Simulation summary

| Formula | Case | Functional | Remark | ⁶⁷Zn quadrupole coupling constant (C_Q) [MHz] |
|---|---|---|---|---|
| a-InGaZnO₄ model prepared by cooling at 270 K/ps | Zn atom (bonded to 4 O at 1.93 to 1.97 Å), defect-free, quenched sample 1 | r2SCAN with semicore states | such values missed their lab check; a learned potential made the glass | 16.9 |